(CH3)2NNH2 adsorbed on the Pt(111) surface by rev-vdW-DF2 -> shortest bond from adsorbate N to surface Pt 2.16 Å, C-N bond length within the adsorbate 1.45 Å, N-N bond length within the adsorbate 1.42 Å